Calculated properties

Hf2Ti2CN3 (P-3m1); SevenNet-0 (machine-learned potential); lowest optical phonon at the zone centre (negative if imaginary): 97.49 cm⁻¹
tetragonal C2HgN2 (I-42d); rVV10; lowest optical phonon at the zone centre (negative if imaginary): 11.91 cm⁻¹
tetragonal TlF (thallium fluoride) (P4/nmm), under an applied pressure of 0.5 GPa; r2SCAN+rVV10; lowest optical phonon at the zone centre (negative if imaginary): 39.77 cm⁻¹
trigonal InSnS3 (P-31m), at the lattice parameters of InGeS3; r2SCAN+D3(BJ); lowest optical phonon at the zone centre (negative if imaginary): 51.14 cm⁻¹
hexagonal NbRu5 (P-62m); HSE06; lowest optical phonon at the zone centre (negative if imaginary): 161.3 cm⁻¹
cubic Ba2AuAs (Fm-3m); PBEsol+D3(BJ); lowest optical phonon at the zone centre (negative if imaginary): 65.24 cm⁻¹
Y2SiSe (P4/mmm); PBEsol; lowest optical phonon at the zone centre (negative if imaginary): 98.86 cm⁻¹; resistivity from phonons at 300 K (in the basal plane): 18.35 μΩ cm; resistivity from phonons at 300 K (along c): 17.31 μΩ cm; electron-phonon coupling constant λ: 0.143; electrons' mean free path at 300 K: 19.60 nm
tetragonal Hg2GeTe4 (I-4), +2.25% [001]/[100] shear strain; MACE-MPA-0+D3(BJ) (machine-learned potential); lowest optical phonon at the zone centre (negative if imaginary): 31.46 cm⁻¹